{"compound": "MnFe2Pt3Ni6", "space_group": "Pmm2", "method": "r²SCAN", "volume [Å³ per atom]": 12.4}